First-principles data

formula & case & method & remark & result \\
\hline
unmodified titanium (0001) & ordered monolayer of the amine C18H39N (R-NH2 → RNH2*, R = octadecyl), 3.85 molecules per nm², 2 per cell & rev-vdW-DF2 & not checked against measurements; r2SCAN+rVV10's magnetism here may be an artefact; without spin, though the layer may be magnetic & reaction energy per molecule (from the uncoated surface and the gas, negative if favourable) -2.60 eV; reaction energy per area (from the uncoated surface and the gas, negative if favourable) -10.0 eV/nm² \\
dissociation of adsorbed N₂H₄ into 2 adsorbed NH₂ on Mo(321) at a F precoverage of 10.8 nm⁻² & 1.11 nm² cell & RPBE//rev-vdW-DF2 & any barrier to entering the layer is left out & energy of the transition state relative to the gas-phase reactant 0.40 eV \\
hydroxylated monoclinic HfO2(-111), with 2.3 terminal OH, 2.3 bridging OH and 2.3 H2O per nm² & surface O atom (bonded to 3 Hf, and to Mo of the adsorbate; 1.4 Å below the adsorbate-free surface's top heavy atom) beside intact adsorbed MoF6, coverage 0.76 per nm² & r²SCAN on r²SCAN+rVV10 geometries & a bond of the surface opens & Bader charge of O (ground state) -1.15 e; Bader charge of O (with the core hole, counting its charge) -0.76 e \\
α-cristobalite SiO2(101) with 4.9 single silanols per nm² & reaction Si-O-H* + Ti(OMe)4 → Si-O-Ti(OMe)3* + MeOH (next cycle's ligand exchange; following O-H* + SiCl4 → O-SiCl3* + HCl and then O-SiCl3* + H2O → O-SiCl2(OH)* + HCl and then O-SiCl2(OH)* + H2O → O-SiCl(OH)2* + HCl and then O-SiCl(OH)2* + H2O → O-Si(OH)3* + HCl; the grafted Si is bonded to one O of the surface), 1.63 nm² cell & r²SCAN+rVV10 & charges from the smooth valence density & Bader charge of the reacting H atom at the transition state 0.65 e; Bader charge of the reacting Ti atom at the transition state 2.28 e \\
amorphous In-Zn oxide (In:Zn = 5:1) & metal atom (of those within 4 Å) whose 1s level changes most at interstitial H (charge +1) & LAK ΔSCF on r²SCAN geometries & not checked against measurements; a learned potential made the glass; without the cell's charged background, about 0.2 eV higher per unit of positive charge; some sites include a lasting rearrangement of the glass & core-level In 3d binding-energy shift (relative to its element's mean in the defect-free film, mean over 21 sites where that is In) 0.11 eV; core-level In 3d binding-energy shift (relative to its element's mean in the defect-free film, lowest of 21 sites where that is In) -0.37 eV; core-level In 3d binding-energy shift (relative to its element's mean in the defect-free film, highest of 21 sites where that is In) 0.39 eV; core-level In 3d binding-energy shift (relative to its element's mean in the defect-free film, mean over the 3 sites where it's bonded to 4 O) 0.22 eV; core-level In 3d binding-energy shift (relative to its element's mean in the defect-free film, mean over the 11 sites where it's bonded to 5 O) 0.20 eV; core-level In 3d binding-energy shift (relative to its element's mean in the defect-free film, mean over the 7 sites where it's bonded to 6 O) -0.08 eV \\
polar orthorhombic (Pca21) ZrO2 with Zn on 3.12% of the cation sites and compensating vacancies on 1.56% of the O sites & (001) film at +2% biaxial strain, one quasi-random Zr31ZnO63 cell & DFT-LDA & not checked against measurements & mean static permittivity (at fixed strain) 26.6; static permittivity normal to the film (at fixed strain) 27.8; mean optical permittivity 5.44; static permittivity along the long axis a (at fixed strain) 22.3; static permittivity along b (at fixed strain) 29.6; static permittivity along the polar axis c (at fixed strain) 27.8 \\
interstitial B at the coincidence interface of B20 CoSi(001) with Ru(0001) & one solute atom per 0.96 nm², matched at 5:15 surface cells, rotated by 11.6°, Ru strained by 2.5% and -1.4% & RPBE & not checked against measurements; an idealized interface, with no sites tried inside the Ru; the interface was relaxed in a higher electronic state & segregation energy from an interstitial site in bulk CoSi (negative if bound) (most stable site) -2.57 eV \\
Si₃H₈(ad) → SiH₃SiHSiH₃(ad) + H(ad) on Co/Si-terminated CoSi(100) precovered with CH₂CHCH₂ at 3.4 × 10¹⁴ cm⁻² & 1.17 nm² cell & harmonic transition-state theory on RPBE//rev-vdW-DF2 & the layer rearranges into a higher form than its reference, and a lower one may exist; it may split as it lands; the reactant is unbound in this method, so this means little & log10 of the forward rate constant in s⁻¹ (200 °C) 7.8; log10 of the forward rate constant in s⁻¹ (300 °C) 8.5; log10 of the forward rate constant in s⁻¹ (400 °C) 9.0 \\